First-principles data

a-CoNiNbB (atomic ratio Co:Ni:Nb:B = 63:11:5:21) was studied in r²SCAN (remark: a learned potential made the glass), where its material density equals 8.379 g/cc, its mean coordination number equals 12.2, its mean bond length ⟨d⟩ equals 2.424 Å and its E_form equals -0.0121 eV/atom.

Within r2SCAN+rVV10, amorphous Al41Hf38Ta21 oxide (remark: a learned potential made the glass) is found to have a material density of 7.030 g/cc, a Young's modulus of 142 GPa, an average cation coordination number of 5.58, a mean bond length ⟨d⟩ of 1.977 Å and an E_form of -3.36 eV/atom.

Within r2SCAN with HSE06's shift, non-crystalline GeSiTeSe (atomic ratio Ge:Si:Te:Se = 20:6:34:40) (remark: a learned potential made the glass) is found to have a refractive index at a wavelength of 1550 nm of 3.102.

non-crystalline GeTeS (atomic ratio Ge:Te:S = 30:21:49) was studied in r2SCAN with HSE06's shift (remark: a learned potential made the glass), where its refractive index at a wavelength of 1550 nm equals 2.476.

amorphous Ge35Te39Se26 was studied in r2SCAN with HSE06's shift (remark: a learned potential made the glass; this method failed a lab check: Tauc gap, between like materials), where its calculated Tauc gap equals 0.782 eV.

Within r2SCAN+rVV10, amorphous B46H38N16 at 1.966 g/cm³ (remark: a learned potential made the glass) is found to have a Young's modulus of 163 GPa.

amorphous Hf78La12Lu10 oxide was studied in r2SCAN with HSE06's shift (remark: a learned potential made the glass), where its calculated Tauc gap equals 5.53 eV and its refractive index at a wavelength of 633 nm equals 2.051.

non-crystalline SiC:H (25 at.% Si, 35 at.% C and 40 at.% H, mass density 2.067 g cm⁻³) was studied in r2SCAN with HSE06's shift (remark: a learned potential made the glass; this method failed a lab check: refractive index), where its refractive index at a wavelength of 633 nm equals 2.129.

Within r²SCAN, non-crystalline Zn–In–Si–O (35.6 at.% Zn, 6 at.% In, 4.6 at.% Si and 53.8 at.% O) (remark: a learned potential made the glass) is found to have a static dielectric constant of 11.6.

non-crystalline Si–Mg–O–N (32.4 at.% Si, 8.1 at.% Mg, 32.7 at.% O and 26.8 at.% N) was studied in r2SCAN+rVV10 (remark: a learned potential made the glass), where its material density equals 2.836 g/cc, its Young's modulus equals 152 GPa, its average cation coordination number equals 4.19, its mean bond length ⟨d⟩ equals 1.792 Å and its E_form equals -2.05 eV/atom.

non-crystalline SiTeS (atomic ratio Si:Te:S = 19:50:31) was studied in r2SCAN+rVV10 (remark: a learned potential made the glass), where its material density equals 3.994 g/cc, its Young's modulus equals 16.8 GPa, its mean coordination number equals 2.43, its mean bond length ⟨d⟩ equals 2.432 Å and its E_form equals -0.238 eV/atom.

non-crystalline Zn–In–O (28.3 at.% Zn, 17.4 at.% In and 54.3 at.% O) was studied in r2SCAN+rVV10 (remark: a learned potential made the glass), where its material density equals 6.134 g/cc, its Young's modulus equals 97.2 GPa, its average cation coordination number equals 4.62, its mean bond length ⟨d⟩ equals 2.059 Å and its E_form equals -1.63 eV/atom.

non-crystalline Si–Al–Y–O–N (21.3 at.% Si, 11 at.% Al, 5.7 at.% Y, 50.9 at.% O and 11.2 at.% N) was studied in r2SCAN with HSE06's shift (remark: a learned potential made the glass), where its calculated Tauc gap equals 5.42 eV and its refractive index at a wavelength of 633 nm equals 1.720.

Within r2SCAN+rVV10, amorphous Hf58Zr36Si6 oxide (remark: a learned potential made the glass) is found to have a material density of 7.620 g/cc, a Young's modulus of 143 GPa, an average cation coordination number of 6.30, a mean bond length ⟨d⟩ of 2.098 Å and an E_form of -3.65 eV/atom.

Within r2SCAN+D3, non-crystalline GaGeSeS (atomic ratio Ga:Ge:Se:S = 7:9:46.2:37.8) (remark: a learned potential made the glass) is found to have an E_form of -0.114 eV/atom.

Within r2SCAN with HSE06's shift, non-crystalline AsSe9 (remark: a learned potential made the glass; this method failed a lab check: Tauc gap, between like materials) is found to have a calculated Tauc gap of 1.54 eV.

non-crystalline AsSeS (atomic ratio As:Se:S = 9:41:50) was studied in r2SCAN+rVV10 (remark: a learned potential made the glass), where its material density equals 3.120 g/cc, its Young's modulus equals 9.91 GPa, its mean coordination number equals 2.09, its mean bond length ⟨d⟩ equals 2.235 Å and its E_form equals 0.0780 eV/atom.

Within r2SCAN+rVV10, amorphous As6Se50Te44 (remark: a learned potential made the glass) is found to have a material density of 5.091 g/cc, a Young's modulus of 17.0 GPa, a mean coordination number of 2.19, a mean bond length ⟨d⟩ of 2.587 Å and an E_form of 0.0849 eV/atom.

a-CuYSi (atomic ratio Cu:Y:Si = 71:10:19) was studied in r²SCAN (remark: a learned potential made the glass), where its material density equals 7.177 g/cc, its mean bond length ⟨d⟩ equals 2.661 Å and its E_form equals -0.155 eV/atom.

Within r2SCAN+rVV10, non-crystalline B–Na–Si–Zn–O (24.4 at.% B, 7.6 at.% Na, 7.6 at.% Si, 2.5 at.% Zn and 58 at.% O) (remark: a learned potential made the glass) is found to have a material density of 2.337 g/cc, an average cation coordination number of 3.83, a mean bond length ⟨d⟩ of 1.759 Å and an E_form of -2.54 eV/atom.

non-crystalline Si–Al–Zr–O (20.4 at.% Si, 10.5 at.% Al, 4.2 at.% Zr and 64.9 at.% O) was studied in r2SCAN+rVV10 (remark: a learned potential made the glass), where its material density equals 2.669 g/cc, its Young's modulus equals 73.9 GPa, its average cation coordination number equals 4.25, its mean bond length ⟨d⟩ equals 1.739 Å and its E_form equals -3.07 eV/atom.

Within r2SCAN with HSE06's shift, non-crystalline Si–B–O (27 at.% Si, 7.6 at.% B and 65.4 at.% O) (remark: a learned potential made the glass) is found to have a calculated Tauc gap of 8.46 eV and a refractive index at a wavelength of 633 nm of 1.451.

amorphous C93H7 at 2.308 g/cm³ was studied in r2SCAN+rVV10 (remark: a learned potential made the glass), where its Young's modulus equals 299 GPa, its mean coordination number equals 3.16, its mean bond length ⟨d⟩ equals 1.451 Å, its E_form equals 0.538 eV/atom and its mean normal stress (positive in compression) equals 1.0 GPa.

Within r2SCAN+rVV10, non-crystalline B–Ca–Al–O–N (27.9 at.% B, 17.8 at.% Ca, 2.4 at.% Al, 29 at.% O and 22.8 at.% N) (remark: a learned potential made the glass) is found to have a mean bond length ⟨d⟩ of 1.995 Å and an E_form of -2.13 eV/atom.

non-crystalline BN (atomic ratio B:N = 64:36, mass density 2.795 g cm⁻³) was studied in r2SCAN+rVV10 (remark: a learned potential made the glass), where its Young's modulus equals 447 GPa, its mean coordination number equals 4.05, its mean bond length ⟨d⟩ equals 1.618 Å, its E_form equals -0.558 eV/atom and its mean normal stress (positive in compression) equals 2.8 GPa.

Within r2SCAN+D3, amorphous Ge22Si19Te59 (remark: a learned potential made the glass) is found to have a calculated gap without tail states of 1.10 eV.

non-crystalline Ge2Sb3Se5 was studied in r2SCAN with HSE06's shift (remark: a learned potential made the glass; this method failed a lab check: Tauc gap, between like materials), where its calculated Tauc gap equals 0.915 eV.

Within r2SCAN with HSE06's shift, amorphous Zn68Sn20Hf12 oxide (remark: a learned potential made the glass) is found to have a refractive index at a wavelength of 633 nm of 2.056.

Within r2SCAN with HSE06's shift, non-crystalline Ga–Ta–Hf–O (13.1 at.% Ga, 11.1 at.% Ta, 9.4 at.% Hf and 66.3 at.% O) (remark: a learned potential made the glass) is found to have a calculated Tauc gap of 4.99 eV and a refractive index at a wavelength of 633 nm of 2.000.

Within r2SCAN+rVV10, non-crystalline PSeS (atomic ratio P:Se:S = 5:35:60) (remark: a learned potential made the glass) is found to have a material density of 2.826 g/cc, a Young's modulus of 10.7 GPa, a mean coordination number of 2.04, a mean bond length ⟨d⟩ of 2.171 Å and an E_form of 0.0737 eV/atom.

Within r2SCAN with HSE06's shift, amorphous Si63La37 oxynitride with 30% N (remark: a learned potential made the glass) is found to have a refractive index at a wavelength of 633 nm of 1.895.

Within r²SCAN, non-crystalline Si–Al–B–O (27 at.% Si, 5.5 at.% Al, 2.1 at.% B and 65.4 at.% O) (remark: a learned potential made the glass) is found to have a static dielectric constant of 4.23.